Calculated properties

AlN(000-1) surface with hydrogen adatoms, neutral In atom on Al's site, θ(H) = 3/4, in-plane cell area 1.00 nm² / r2SCAN+rVV10 / mean In–host bond length with In one atomic layer below the topmost layer 2.10 angstrom / mean In–host nearest-neighbor distance in the fourth atomic layer 2.11 angstrom / mean bond length ⟨d(In–host)⟩ for In at a site in the 6th atomic layer 2.10 angstrom